First-principles data

Task: estimate the transition-state theory on HSE06-D3(BJ)//r2SCAN+rVV10 result for H2 adsorbed on a full inhibitor layer of trimethoxy(propyl)silane (bound by Si(nPr)(OMe)3 + H* → SiC5H13O2* + CH4O; 2.0 per nm²) on a-TiO₂ (4.1 OH/nm²) (1.46 nm² cell, gas at 10 Pa) (remark: r2SCAN+rVV10 missed its lab check on layers' densities and losses; one patch of a glass that a learned potential made).
Answer: base-10 logarithm of the equilibrium fractional coverage of the intact adsorbate at 250 °C, without reactions -8.9

Q: What does RPBE give for Ir (iridium) (space group Fm3̄m, No. 225) (in tension along [100], other stresses relaxed) (remark: past the first instability in r2SCAN)?
A: The true axial stress σt under 12.5% tensile strain is 39.2 GPa, the true axial stress σt under 15% tensile strain is 42.1 GPa, the true axial stress σt under 17.5% tensile strain is 43.9 GPa, the true axial stress σt under 20% tensile strain is 44.9 GPa, the true axial stress σt under 22.5% tensile strain is 45.2 GPa and the true axial stress σt under 25% tensile strain is 45.2 GPa.

Task: estimate the HSE06 result for the phosphorus–oxygen complex (P_Si–Oᵢ) in beta-silicon nitride (in its lowest form at each charge) (remark: the pair may not be bound; the supercell may bias an open shell's anisotropy; not checked against measurements).
Answer: CTL (+1/0) referenced to the valence band edge, cell volume changed hydrostatically by -1.5% 1.313 eV, CTL (+1/0) referenced to the valence band edge, cell volume changed hydrostatically by +1.5% 1.386 eV, Fermi level above EV at which the stable charge state changes between +1 and 0, with +2% biaxial strain in the (001) plane 1.205 eV, thermodynamic transition level (+1/0) relative to the valence band maximum, uniaxial stress along [100] giving -1% strain, energetically preferred orientation 1.419 eV and thermodynamic transition level (+1/0) relative to the valence band maximum, uniaxial stress along [100] giving +1% strain, energetically preferred orientation 1.423 eV

Q: What does LC-ωPBE give for a Si dangling bond (backed by three Si) near the interface of SiO2 on Si0.75Ge0.25(001) strained to Si (0.8 Å into the Si0.75Ge0.25 from interface 2, total charge 0, reaction: Si• + H2 → Si-H + H) (remark: one path at one site in one model; the released atom ends up bonded, not free; an end point may not be fully relaxed; the path dips below its end; the same calculation in HSE06 missed its lab check)?
A: The relative energy of the final state (zero: separated neutral dangling bond and H₂ gas molecule) is 0.62 eV.

Task: estimate the RPBE result for Ta at the Mo(110)/TiN(111) coincidence interface with N-terminated TiN (one solute atom per 0.98 nm², matched at 14:13 surface cells, rotated by 0.8°, TiN strained by 0.2% and -2.7%) (remark: the same calculation in r2SCAN missed its lab check; an idealized interface, with no sites tried inside the TiN; the fracture surfaces are metastable).
Answer: free-surface minus interface segregation energy per solute atom (Rice-Wang, negative = embrittling), with the solute on the TiN fracture surface -1.34 eV

Q: What does TASK on r2SCAN+rVV10 geometries give for hexagonal 2H-MoSe₂ (P63/mmc) with Mo sites 3.12% occupied by Nb (5.0×10²⁰ dopants/cm³) (bulk layered crystal, periodic array of neutral dopants, at the undoped r2SCAN+rVV10 lattice, no spin-orbit coupling) (remark: not checked against measurements)?
A: The number of free holes per dopant atom is 1.

Task: estimate the optB88-vdW//r2SCAN+rVV10 result for (cyclopentadienyl)tris(dimethylamido)hafnium adsorbed on a full inhibitor layer of butanoic acid (bound by nPrCOOH → C4H7O* + O* + ½ H2; 4.0 per nm²), less one molecule per cell, on clean (110) facet of W (1.48 nm² cell) (remark: not checked against measurements).
Answer: molecular ΔE_ads (negative for binding) -1.57 eV

Task: estimate the DD-PBE0 on HSE06 geometries result for the vacancy–hydrogen complex (V_O–Hᵢ) in m-zirconium dioxide (charge -2, spin 1/2, on the O site with 4 Zr at a mean 2.21 Å, about C1 symmetry, nucleus: Zr with 6 O at 2.08 to 2.27 Å, 3.44 Å from the atom with the most spin) (remark: not checked against measurements).
Answer: quadrupole interaction constant eQV_zz/h for zirconium-91 -37.4 MHz

Task: estimate the r2SCAN+rVV10 result for the reaction Si-OH + HF → Si-F + H2O of one molecule with one Si-OH bond in a-SiO₂ with OH:Si = 1:6 (Si₃₆O₇₅H₆ cell) (at one 1.61 Å bond picked as typical, with the attacked Si bonded to 4 O, and the leaving O to 1 H and 1 Si at an angle of 127° to the bond, before the molecule comes) (remark: the glass is a bond-switching model).
Answer: Bader charge on the attacked Si atom 3.26 e and q_Bader(leaving O) -1.48 e

Task: estimate the B2GP-PLYP-D3(BJ)//ωB97X-D3(BJ) result for the gas-phase ion-pair formation e⁻ + SeMe(SH) → Se(SH)⁻ + CH3⁺ + e⁻ (remark: not checked against measurements).
Answer: 0 K thermochemical limit for the reaction 10.19 eV

Q: What does DD-RSH-CAM give for iron substituting for aluminum in ScAl₇N₈ (space group Cm, No. 8) (an ordered alloy, on the 2a site with 4 N neighbours at a mean 1.91 Å) (remark: less sure for a partly filled d or f shell; a charge may not be stable; this method missed its lab check)?
A: The (1+/2+) double donor level above the valence band is 0.13 eV and the (1+/2+) double donor level below the conduction band is 5.88 eV.

Task: estimate the transition-state theory on rev-vdW-DF2//r2SCAN+rVV10 result for the reaction [C6H6N]* + CoCp2 → C5H5* + [C6H6N]Co(C5H5) (CoCp2 = bis(cyclopentadienyl)cobalt) at a full inhibitor layer of aniline (bound by aniline → C6H6N* + ½ H2; 5.4 per nm²) on clean (111) facet of Cu (1.48 nm² cell, gas at 10 Pa) (remark: not checked against measurements; a surface atom is drawn up, over an unknown barrier; an inhibitor lifts off the surface, over an unknown barrier; from a constrained structure, not a true saddle; the final products' energy is unknown; with estimated vibrations).
Answer: log10 of net reaction events per site per second at 150 °C, disregarding competing reactions -32.2, log10 of net reaction events per site per second at 250 °C, disregarding competing reactions -26.3 and log10 of net reaction events per site per second at 350 °C, disregarding competing reactions -22.3

Task: estimate the HSE06 on r2SCAN+rVV10 geometries result for Mg-substituted polar orthorhombic ZrO₂ with Mg on 3.12% of cation sites and 1.56% of the O sites vacant to compensate it ((111) film at -1% biaxial strain, one quasi-random Zr31MgO63 cell, uniform polarization reversal through the tetragonal structure).
Answer: computed E_gap (at the transition state) 5.36 eV

Q: What does ωB97M-V//r2SCAN+rVV10 with a CCSD(T) cluster correction give for the reaction Cl* + H* → HCl(g) (recombinative desorption) with one atom from each of two neighbouring top atoms that aren't dimerised (SiH-Cl and SiH-H) on otherwise H-covered silicon(001)-2×1, strained by +3.0% in-plane (2.51 nm² cell) (remark: not checked against measurements)?
A: The reaction energy ΔEr to the isolated products is 1.02 eV, the ΔE(ads. products), pre-desorption reaction energy is 0.87 eV and the desorption energy of the volatile product is 0.14 eV.

Q: What does rev-vdW-DF2 give for CH₃N(CH₃)CHCHN(CH₃)CH₃ adsorbed on δ-Ni₂Si(100) (b < a < c setting) with Ni termination (remark: this method missed its lab check)?
A: The energy of adsorption (negative = exothermic) is -2.40 eV and the energy of formation from CH₄(g), NH₃(g) and H₂(g) is 4.39 eV.

Task: estimate the RPBE result for the O interstitial at the 61.9° Σ17 (1 5̄ 5)/(7̄ 1̄ 1) asymmetric GB of CaF2-type CoSi₂ (site ranked 1 of 77 from the most stable by a learned potential, 0.99 solute atoms per nm²) (remark: not checked against measurements; may depend on the cell's size).
Answer: segregation energy (segregated site minus most favorable site in bulk CoSi₂) -1.47 eV

Task: estimate the r2SCAN result for tungsten substituting for silicon in 4H-silicon carbide (on the quasi-cubic site of Si, net spin 1 μB at charge +1 and 2 μB at charge 0) (remark: from an extrapolated curve; such barriers missed their lab check, and real ones can be far lower).
Answer: classical activation energy for hole capture at charge 0, from the CC diagram 0.84 eV

Q: What does PBEsol + harmonic transition-state theory on rescaled r2SCAN geometries and vibrations give for O migration by the interstitial mechanism in Al (space group Fm-3m) (under 1 bar each of H2O and H2, as if the solution stayed dilute and no compound formed) (remark: the same calculation in r2SCAN missed its lab check on diffusivities; beyond the dilute limit, so only a formal value)?
A: The log10 P (permeability in atoms/m/s, T = 100 °C) is 20.1, the log10 P (permeability in atoms/m/s, T = 400 °C) is 20.5 and the log10 P (permeability in atoms/m/s, T = 800 °C) is 20.9.

Task: estimate the r2SCAN+rVV10 result for wz-AlN:Mg,Ta with 16.7% Mg and 8.33% Ta as percentages of all cation sites ((0001) film at -3% biaxial strain, one quasi-random Al36Mg8Ta4N48 cell) (remark: this method missed its lab check).
Answer: kt^2 4.0 %

Q: What does PBEsol ΔSCF on HSE06 geometries give for an In atom (bonded to 7 O at 2.20 to 2.40 Å; 4.6 Å into the amorphous In2O3 from the interface) in a stack of amorphous HfO2 on amorphous In2O3 (remark: atoms' shifts narrowly missed their lab check; one small model of the interface)?
A: The In 3d CLS vs. mean BE inside a-In₂O₃ is -0.02 eV, the ΔEB(In 3d, initial state) relative to the amorphous In₂O₃ interior mean is -0.03 eV and the ΔBE(In 3d) from final-state screening (vs. a-In₂O₃ interior average) is 0.01 eV.

Q: What does LDA give for a 0°-aligned WSe₂/WSe₂ bilayer (bottom layer AbA, top layer BcB) (sites lettered from the bottom, anions in capitals, in an applied vertical field D/ε0, positive upward, atoms held fixed, steps are vacuum above minus below, without the applied field's own drop) (remark: not checked against measurements)?
A: The Δφ (D/ε0 = 2 V/nm) is 2178.4 mV.

Task: estimate the r2SCAN result for an O atom (bonded to 1 Ga and 2 Zn; 3.46 Å from the defect) at an O vacancy (charge +2; the missing O was bonded to 3 In and 1 Zn; nearest metals In at 1.8 Å, Zn at 2.2 Å, In at 2.4 Å, In at 2.6 Å and Zn at 3.3 Å) in amorphous InGaZnO4 (cooled at 270 K/ps) (remark: such values missed their lab check; a learned potential made the glass; includes a lasting rearrangement of the glass).
Answer: ¹⁷O QCC (C_Q) 4.93 MHz and electric field gradient asymmetry parameter 0.23

Q: What does r2SCAN+rVV10 give for polar orthorhombic (Pca21) ZrO2 with Ba on 6.25% of the cation sites and compensating vacancies on 3.12% of the O sites ((001) film at 0% biaxial strain, one quasi-random Zr30Ba2O62 cell, single domain, axis 1 the long one and 3 along the polarization as counted from fluorite) (remark: not checked against measurements)?
A: The stiffness coefficient C44 is 82 GPa, the stiffness coefficient C55 is 75 GPa and the stiffness coefficient C66 is 99 GPa.

Task: estimate the RPBE on r2SCAN geometries result for Ru at an Ti site in a-Ru₅₀Ti₅₀ (mean over sites) (remark: the same calculation in r2SCAN missed its lab check; a learned potential made the glass; only 1 site gave a value; sites were chosen for an easy hop of the host's atom).
Answer: relative activation energy for vacancy hopping vs Ti (barrier difference less binding) 0.28 eV